{"formula": "Hf₂Zr₂S₅Te₃", "sg": "No. 6", "case": "[001] axis strained uniaxially by -2.4%", "xc": "HSE06+D3(BJ)", "calculated band gap [eV]": 0.00}
{"formula": "Al₂GaPAs₂", "sg": "No. 44", "case": "shear strain of +2.25% between the [100] and [001] directions", "xc": "LDA", "calculated band gap [eV]": 1.23}
{"formula": "SnWS₄", "sg": "No. 160", "xc": "M06-HF", "calculated band gap [eV]": 4.44}
{"formula": "ordered Ti₅Ta₀.₅Nb₀.₅", "sg": "No. 12", "case": "+2.4% isotropic strain within the (001) plane", "xc": "HSE06", "calculated band gap [eV]": 0.00}
{"formula": "Al₅As₃Se₃", "sg": "No. 25", "case": "under 1 GPa pressure", "xc": "SCAN+rVV10", "calculated band gap [eV]": 1.56}
{"formula": "MgFe₂O₃", "sg": "No. 12", "xc": "PBEsol", "calculated band gap [eV]": 0.00}
{"formula": "ordered Mg₀.₄Hg₀.₆S", "sg": "No. 119", "xc": "HSE06", "calculated band gap [eV]": 1.67}
{"formula": "CuAl₆", "sg": "No. 12", "case": "under 15 GPa pressure", "xc": "HSE06", "calculated band gap [eV]": 0.00}
{"formula": "AgZnBi", "sg": "C2/m", "case": "-1.2% biaxial strain in the (010) plane", "xc": "PBEsol", "calculated band gap [eV]": 0.00}
{"formula": "Ta₃TiC₂Pb₂", "sg": "No. 156", "case": "using the Ta₃TiC₂Ge₂ cell parameters", "xc": "HSEsol", "calculated band gap [eV]": 0.00}
{"formula": "GeH₃Cl", "sg": "No. 36", "xc": "r2SCAN+D3(BJ)-ATM", "calculated band gap [eV]": 5.19}
{"formula": "ZrSi", "sg": "No. 65", "xc": "LDA (VWN)", "calculated band gap [eV]": 0.00, "expt.": "ZrSi (phase not stated): band gap 0 eV (metallic, no gap)"}
{"formula": "Cs3KAg2Sb2", "sg": "Pm", "xc": "HSE06", "calculated band gap [eV]": 1.64}
{"formula": "HfZr₃Se₆Te₂", "sg": "No. 156", "xc": "HSE06+D3(BJ)", "calculated band gap [eV]": 0.00}
{"formula": "GeBiSbS₄", "case": "ultrathin sheet", "xc": "HSE06@PBE", "calculated band gap [eV]": 1.06}
{"formula": "UNi2P2", "sg": "I4/mmm", "xc": "HISS", "calculated band gap [eV]": 0.00}